DFT results

We ran rev-vdW-DF2 on the dissociation of adsorbed CH2OH into adsorbed CHOH and adsorbed H on the Si-terminated (021) surface of ZrSi2 (c < a < b setting) (remark: not checked against measurements) and found that its reaction energy with each species adsorbed separately is 0.42 eV.

When a surface O atom (bonded to 2 Ir, and to Ti of the adsorbate; 0.3 Å above the adsorbate-free surface's top heavy atom) beside reacted TiBr4 (split into Br3Ti (on Ir and O) and Br (on Ir)) on Ir(111)-(2×2)-O (θ = 1/4, fcc sites) (0.98 nm⁻² coverage) is calculated with r2SCAN ΔSCF on r2SCAN+rVV10 geometries (remark: its lab check passed, but had no case like this; other products may be lower), the O 1s core-level binding energy (CLBE, Fermi-level reference, aligned to one measured peak) is 529.73 eV.

We ran LAK on r2SCAN geometries on bulk GaSb (F-43m) in which 3.12% of the gallium sites are occupied by calcium (impurity density 5.5×10²⁰ cm⁻³) (q = 0 dopants in a periodic supercell, undoped-host r2SCAN+rVV10 lattice parameters, 3m site symmetry, scalar-relativistic) (remark: not checked against measurements; another form is close in energy, and other methods may prefer it) and found that its εv − εF is 0.220 eV and its Fermi level position below the conduction band minimum is 0.923 eV.

We ran HSE06 on r2SCAN+rVV10 geometries on h-BN-like GaN with 16.7% In substitution on the cation sublattice, layers constrained to be planar (on a wurtzite-phase (0001) template at -2% epitaxial strain, single quasirandom Ga40In8N48 supercell) (remark: not checked against measurements) and found that its total energy relative to the wurtzite-structure film is 632.5 meV per formula unit.

When an adatom of Si on free-standing monolayer WSi2N4 is calculated with rev-vdW-DF2, the lowest-energy charge state for a mid-gap Fermi level is 0.00 e.

We ran HSE06 at r2SCAN's lattice on the (B_Al–Sc_Al) defect complex in wurtzite AlN [P63mc] (charge 0, C1 symmetry, local vibrational mode: the 2nd highest of 2, mostly of atoms other than the defect's B, in a phonon gap) (remark: its lab check passed, but had no case like this) and found that its harmonic vibrational frequency is 598 cm-1.

When Ag on Si's site in diamond cubic Si [Fd-3m] (charge +1) is calculated with HSE06 (partly with r2SCAN force constants) + T-matrix (remark: not checked against measurements; rough, as its electronic state depends on the k-points; rough, as an atom is too loosely held to be harmonic; the force constants are rough), the lowest phonon scattering resonance frequency (sharp or broad) from phase-shift analysis is 1.3 THz.

When the surface reaction cyclo[CH(SiH3)CHCHCHCH]* -> cyclo[CH(SiH2)CHCHCHCH]* + H* on the (110) face of tetragonal MoSi2, Mo/Si-terminated is calculated with r2SCAN+rVV10//rev-vdW-DF2 (remark: the same calculation in rev-vdW-DF2 missed its lab check; an earlier saddle may be higher), the forward activation barrier from the adsorbed reactant is 0.31 eV and the transition-state energy referenced to the vapour-phase reactant is -2.30 eV.

When the reaction H2O* + Cl* → HCl* + OH* on Rh(211) precovered with 5.6 Cl per nm² (1.07 nm² cell) is calculated with rev-vdW-DF2 (remark: not checked against measurements), the reaction energy with each species adsorbed separately is 0.98 eV.

When the second intermediate in the aqueous cleavage of the Ge-O bond of Ge(OH)F2-OSiH3 (a cluster model of SiGe's oxide) by OH⁻ (3 further explicit waters, etchant at 1 mol/L, associative path; at this point: adduct) is calculated with ωB97M-V/SMD//B3LYP-D4, the Wiberg bond index of the Ge–O bond to the leaving group is 0.70, the IAO atomic charge at the Ge centre is 1.80 e and the IAO partial charge of the leaving oxygen atom is -0.98 e.

When the (Si_Hf–Ta_Hf) defect complex in monoclinic HfO2 [P21/c] (charge 0, C1 symmetry, local vibrational mode: the highest of 2, mainly a stretch of O-Si) is calculated with HSE06 at r2SCAN's lattice (remark: its lab check passed, but had no case like this), the harmonic vibrational frequency is 877 cm-1.

We ran HSE06 hybrid DFT on a Si vacancy near the interface of nitrided SiO2 on the polar faces of 4H-SiC (3.8 Å into the 4H-SiC from interface 2, the C face, (000-1), of 4H-SiC against nitrided SiO2, at a site bonded to 4 C) (remark: one site in one model; a metastable level; the defect moves or rebonds away from this site; this method missed its lab check; includes rebonding) and found that its vertical 0 → -1 trap level referenced to the VBM of 4H-SiC is 3.12 eV, its structural relaxation energy after vertical charging, q = 0 to q = -1 is 1.14 eV, its vertical -1 → 0 trap level referenced to the VBM of 4H-SiC is 1.10 eV, its structural relaxation energy after vertical charging, q = -1 to q = 0 is 0.88 eV and its mass-weighted displacement ΔQ between charge states 0 and -1 is 9.6 amu^½ Å.

We ran LAK on r2SCAN+rVV10 geometries on silicon-doped γ-InSe, R3m, with Si substituting for 3.12% of the In atoms (5.3×10²⁰ /cm³) (bulk layered host, neutral dopants in periodic supercell geometry at the site neighboring 3 Se and 1 In (top half of the layer in z), lattice held at undoped r2SCAN+rVV10 values, site sym. 3m, w/o SOC) (remark: not checked against measurements; another form is close in energy, and other methods may prefer it) and found that its zone-folding-corrected Fermi velocity ratio vF(doped)/vF(undoped band) is 0.96, its spectral weight of the band crossing EF after unfolding is 92 %, its Si-derived fraction of the band at the Fermi level EF is 3.1 % and its projected weight of the undoped band on the atom to be replaced, at the Fermi surface is 1.4 %.

When the Pd_N defect in Mo2N [I41/amd] is calculated with r2SCAN meta-GGA, the net Bader charge of palladium is -0.99 e, the Pd magnetic moment is 0 μB, the relaxation volume ΔV_rel is 17.0 Å^3, the closest Pd-Mo contact is 2.32 Å and the closest Pd-N contact is 2.82 Å.

When the gas-phase dissociation Ni(OH)(dmamp) → Ni(OH) + dmamp (dmamp: 1-dimethylamino-2-methyl-2-propoxo) is calculated with B2GP-PLYP-D3(BJ)//ωB97X-D3(BJ) (remark: not checked against measurements; the double hybrid and the other functionals disagree; spin-contaminated; an electronic state is unsure), the dissociation energy at 0 K is 5.06 eV.

We ran r2SCAN ΔSCF on r2SCAN+rVV10 geometries on an N atom (bonded to 3 Al of the surface) of reacted NO (split into N (on Al) and O (on Al)) on bare Al(111) (coverage 0.91 per nm²) (remark: not checked against measurements; other products may be lower) and found that its EB(N 1s) + Φ(adsorbate-free surface) − EB(N 1s of N bonded to 3 H in gas-phase NH3) is -5.93 eV, its N 1s binding-energy shift excluding final-state relaxation, with the pre-adsorption surface work function added (reference: N bonded to 3 H in gas-phase NH3) is -0.67 eV and its final-state (FS) term of the N 1s CLS (ref. N bound to 3 H in NH3 gas, adsorbate-free surface WF added) is -5.26 eV.